Computed values

A Si atom (in C3H9ClSbSiTe; bonded to 3 C and Te) of the adsorbed product of the step O-SbCl2* + Te(SiMe3)2 → O-SbCl(Te(SiMe3))* + SiMe3Cl (earlier: SbCl3 binds at O-H and loses Cl as HCl) on α-cristobalite SiO2(101) with 4.9 single silanols per nm² (coverage 0.61 per nm²) was studied in r2SCAN ΔSCF on r2SCAN+rVV10 geometries (remark: its lab check passed, but had no case like this; the product may have lower forms; less sure, as electrons probably drifted into a level that the hole pulls down), where its binding energy Eb of the silicon 2p3/2 level with respect to the vacuum level of the surface without adsorbates (calibrated to one measured line) equals 105.78 eV, its Si 2p3/2 chemical shift referenced to the substrate's own Si 2p3/2 line equals -2.86 eV and its final-state component of the Si 2p3/2 CLS (referenced to the substrate line) equals -0.94 eV.

A surface Si atom (bonded to 3 N, and to C of the adsorbate; 0.2 Å below the adsorbate-free surface's top heavy atom) beside reacted SiMe3(NHSiMe3) (split into C5H16NSi2 (on N and Si) and CH3 (on Si)) on clean β-Si3N4(0001) slab (areal coverage of 0.67 per square nanometer) was studied in HSE06 ΔSCF on r2SCAN+rVV10 geometries (remark: its lab check passed, but had no case like this; the surface is metastable, as it has a lower form; other products may be lower), where its binding energy Eb of the silicon 2p3/2 level with respect to the vacuum level of the surface without adsorbates (calibrated to one measured line) equals 107.00 eV and its Si 2p3/2 chemical shift referenced to the substrate's own Si 2p3/2 line equals 0.19 eV.

A surface Si atom (bonded to Si, and to 3 O of the adsorbate; 1.7 Å below the adsorbate-free surface's top heavy atom) beside reacted RuO4 (split into ClO2Ru (with Cl from the slab, on Si) and 2 × O (on Si)) on fully Cl-covered Si(111) (one terminal Cl per top Si) (areal coverage of 0.87 per square nanometer) was studied in HSE06 ΔSCF on r2SCAN+rVV10 geometries (remark: its lab check passed, but had no case like this; other products may be lower), where its binding energy Eb of the silicon 2p3/2 level with respect to the vacuum level of the surface without adsorbates (calibrated to one measured line) equals 106.78 eV and its Si 2p3/2 chemical shift referenced to the substrate's own Si 2p3/2 line equals 1.55 eV.

Within PBEsol ΔSCF on r2SCAN+rVV10 geometries, a Si atom (bonded to O and 3 C) of intact adsorbed SiMe3(OMe) on bare (-111) surface of monoclinic HfO2 (areal coverage of 0.76 per square nanometer) (remark: its lab check passed, but had no case like this) is found to have a binding energy Eb of the silicon 2p3/2 level with respect to the vacuum level of the surface without adsorbates (calibrated to one measured line) of 106.74 eV.

Within HSE06 ΔSCF on r2SCAN+rVV10 geometries, a Si atom (in a molecule with no bond to the surface; bonded to 2 H and 2 N) of intact adsorbed SiH2(NHtBu)2 on hydroxylated α-Al2O3(0001) (15.3 bridging OH/nm²) (areal coverage of 0.73 per square nanometer) (remark: its lab check passed, but had no case like this) is found to have a binding energy Eb of the silicon 2p3/2 level with respect to the vacuum level of the surface without adsorbates (calibrated to one measured line) of 105.57 eV.